DFT results

crystal	symmetry	functional	result
SnCd3Te5	P1	r²SCAN+rVV10	density 5.80 g/cm³; energy above the convex hull of competing phases 29 meV/atom; cohesive energy Ec 2.60 eV/atom
Ba3PdRu2O9	P63/mmc	r2SCAN meta-GGA	density 6.78 g/cm³; energy above the convex hull of competing phases -5 meV/atom; cohesive energy Ec 5.16 eV/atom
CdPtHf6	F4132	r2SCAN meta-GGA	density 14.03 g/cm³; energy above the convex hull of competing phases 73 meV/atom; cohesive energy Ec 5.89 eV/atom; density of states at the Fermi level 0.92 per eV per atom
TlSbO2	Cc	r²SCAN+rVV10	density 7.45 g/cm³; energy above the convex hull of competing phases 33 meV/atom; cohesive energy Ec 3.90 eV/atom